Simulation summary

RbTaO3 (space group Pm-3m) | r²SCANh | calculated minimum vertical gap between the valence and conduction bands 3.78 eV | ρ_calc 8.02 g/cc | E_hull (compound itself excluded from the hull) 28 meV per atom
rhombohedral lithium calcium ruthenium oxide LiCa₃RuO₆ (space group #167) | r²SCAN | calculated minimum vertical gap between the valence and conduction bands 1.55 eV